First-principles data

When an O vacancy with added H near the interface of amorphous Al2O3 on amorphous InGa3Zn2O8 (5.2 Å into the amorphous Al2O3 from interface 1) is calculated with hybrid DFT (HSE06) (remark: one site in one model; the passivant doesn't stay bonded at the defect; this method missed its lab check), the E(+3/+1) − EV, with EV of amorphous InGa3Zn2O8 is 2.57 eV.
When an O vacancy with added N near the interface of amorphous HfO2 on amorphous InGa3Zn2O8 (6.3 Å into the amorphous InGa3Zn2O8 from interface 1) is calculated with HISS (remark: one site in one model; the same calculation in HSE06 missed its lab check), the E(+1/0) − EV, with EV of amorphous InGa3Zn2O8 is 2.01 eV and the E(0/-1) − EV, with EV of amorphous InGa3Zn2O8 is 2.33 eV.